First-principles data

Q: What does HSE give for Zn-Hf co-doped wurtzite AlN with 8.33% Zn and 8.33% Hf on the cation sites (stress-free, one quasi-random Al40Zn4Hf4N48 cell, single domain) (remark: not checked against measurements)?
A: The piezoelectric constant e33 is 1.76 C/m², the piezoelectric constant e31 is -0.66 C/m², the piezoelectric constant e15 is -0.31 C/m² and the piezoelectric constant e31,f of a clamped film is -1.30 C/m².

Task: estimate the scalar-relativistic r2SCAN result for the Si–Ca pair (neutral atoms, isolated) (lowest electronic state found).
Answer: highest occupied orbital energy (0.45 Å apart) -7.03 eV, highest occupied orbital energy (0.5 Å apart) -6.09 eV, highest occupied orbital energy (0.6 Å apart) -4.21 eV, highest occupied orbital energy (0.7 Å apart) -3.00 eV, highest occupied orbital energy (0.8 Å apart) -3.69 eV and highest occupied orbital energy (0.9 Å apart) -3.07 eV

Task: estimate the HSE result for Sb at the N position in GaN (charge +1, spin 1/2, about C1 symmetry, nucleus: Sb with 4 Ga at 2.40 to 2.48 Å, part of the defect and with the most spin).
Answer: quadrupole coupling eQVzz/h of ¹²¹Sb -739 MHz, field-gradient asymmetry η 0.02, net spin on the atom (in its Voronoi cell) 0.394 electrons, net s spin on the atom (in its PAW sphere) 0.003 electrons, net p spin on the atom (in its PAW sphere) 0.295 electrons and net d spin on the atom (in its PAW sphere) 0.003 electrons

Task: estimate the ωB97M-V without VV10//ωB97X-D3(BJ) result for gaseous CNMe (name: methyl isocyanide).
Answer: dipole moment 3.84 D and mean static electronic polarizability 4.63 Å³

Task: estimate the HSE06 on r2SCAN geometries result for an O atom (bonded to 2 Ga and 1 Zn; 3.81 Å from the defect) at an O vacancy (charge 0; the missing O was bonded to 1 In and 3 Zn; nearest metals Zn at 1.6 Å, Zn at 1.8 Å, In at 1.9 Å, Zn at 2.5 Å and Ga at 3.3 Å) in glassy InGaZnO4 (remark: such values missed their lab check; a learned potential made the glass).
Answer: quadrupole coupling C_Q of ¹⁷O 5.12 MHz

Task: estimate the HSE06 on r2SCAN geometries result for a Ga atom (bonded to 4 O at 1.81 to 1.89 Å) in amorphous InGaZnO_x (In/Ga/Zn molar ratio 2/2/1) (defect-free, quenched sample 5) (remark: such values missed their lab check; a learned potential made the glass).
Answer: quadrupole coupling C_Q of ⁷¹Ga 7.5 MHz

Task: estimate the r2SCAN+rVV10 result for Y-doped wurtzite Al0.75Sc0.25N with Y on 16.7% of cation sites ((0001) film at -3% biaxial strain, one quasi-random Al28Sc12Y8N48 cell).
Answer: effective coordination number of Al 4.0, mean bond length of Al 1.898 Å, effective coordination number of Y 4.0, mean bond length of Y 2.195 Å, effective coordination number of Sc 4.0 and mean bond length of Sc 2.074 Å

Q: What does LAK give for interstitial F in a stack of amorphous HfO2 and amorphous SiO2 between TiN(001) electrodes with 1.7 more O per nm² (1.8 Å from the electrode's outer plane at interface 1 (with the amorphous HfO2), 8.6×10¹³ per cm²) (remark: one site in one model)?
A: The number of Bader electrons that the electrode gains from the defect is -0.58 and the Bader charge of the F atom is -0.79 e.

Q: What does PBEsol on r2SCAN geometries give for Ta on Au's site at the intrinsic stacking fault on (111) in Au in Fm-3m (remark: not checked against measurements)?
A: The segregation energy (on the site nearest the fault plane, negative if bound) is 0.068 eV and the segregation energy (on the lowest site near the fault, negative if bound) is 0.002 eV.

Task: estimate the r2SCAN+rVV10 result for one NO molecule in FSG (SiOF) with 7 at.% F (modeled as Si36F8O68) (at one cell's bottleneck, in a ring of 11 Si and 11 O atoms, centred 2.02 Å from the nearest atom of the undisturbed glass, closest contact O to F 2.61 Å, at the transition state) (remark: the glass is a bond-switching model; the search can miss sites where the gas takes an electron or reacts).
Answer: Bader charge of the molecule -0.01 e, share of the free molecule's spin that stays on it 0.97, bond length in the molecule 1.164 Å, largest displacement of an atom of the glass 0.68 Å and strain energy of the glass 0.29 eV

Q: What does PBEsol on r2SCAN geometries give for Co on Ti's site in Ti3SiC2 in P63/mmc (the lowest of the inequivalent sites) (remark: not checked against measurements)?
A: The solution energy (against bulk Co and bulk Ti) is 2.65 eV.

Q: What does B2GP-PLYP-D3(BJ)//ωB97X-D3(BJ) give for the gas-phase dissociation Si(O)Me → SiO + CH3 (remark: not checked against measurements)?
A: The bond dissociation energy at 0 K is 0.91 eV.

Task: estimate the scalar-relativistic r2SCAN result for the Cl–V pair (neutral atoms, isolated) (lowest electronic state found, classical scattering by the repulsive part of the potential, Cl striking V at rest, by laboratory energy) (remark: not checked against measurements).
Answer: nuclear stopping cross section (at 170 eV) 262 eV Å², nuclear stopping cross section (at 509 eV) 466 eV Å², nuclear stopping cross section (at 1696 eV) 754 eV Å² and nuclear stopping cross section (at 5088 eV) 1020 eV Å²

Task: estimate the HISS result for a silicon vacancy close to the Si(001)/Si3N4 interface (5.5 Å into the Si from interface 2, at a site bonded to 4 Si) (remark: one site in one model; one charge is only metastable; the same calculation in HSE06 missed its lab check).
Answer: transition level above valence band of Si (-1/-2) 1.66 eV

Task: estimate the r²SCAN result for an O atom (bonded to 3 In; 2.55 Å from the defect) at interstitial H (charge -1; as a hydroxyl; nearest metals In at 2.4 Å, In at 2.5 Å, In at 2.6 Å, Ga at 2.9 Å and In at 2.9 Å) in amorphous In-Ga mixed oxide with a molar In-to-Ga ratio of 3:1 (remark: not checked against measurements; a learned potential made the glass; it may ionize in a larger cell; metals trap two of the electrons, and in HSE06 such forms are almost never as stable as charge +1; without the cell's charged background, about 0.2 eV higher per unit of positive charge; with the core hole its sign may differ).
Answer: initial-state O 1s binding-energy shift (relative to its element's mean in the defect-free film) -0.35 eV and initial-state O 1s binding-energy shift (relative to the same atom without the defect) -0.25 eV

Task: estimate the LAK on r2SCAN geometries result for a Zn atom (bonded to 3 O; to 4 O without the defect; 1.60 Å from the defect) at an O vacancy holding one H (charge -1; as H on metal; the missing O was bonded to 2 In and 2 Zn; nearest metals Zn at 1.6 Å, In at 1.9 Å, Zn at 2.3 Å, In at 2.8 Å and Zn at 3.5 Å) in amorphous InGaZnO_x (In/Ga/Zn molar ratio 1/1/2) (remark: such values missed their lab check; a learned potential made the glass; metals trap two of the electrons, and in HSE06 such forms are almost never as stable as charge +1).
Answer: quadrupole coupling C_Q of ⁶⁷Zn -13.6 MHz